reaction Rh(cyclo[CCH2CH2CHCHCH2CH2CH])(acac)* → Rh(acac)* + cyclo[CCH2CH2CHCHCH2CH2CH]* on Rh(211), acac: acetylacetonate by rev-vdW-DF2 → transition-state imaginary-mode wavenumber with immobile slab atoms, sign dropped 106 cm-1, Bader charge on the adsorbate in the transition state (net) -0.68 e, ZPE correction to the forward barrier 0.00 eV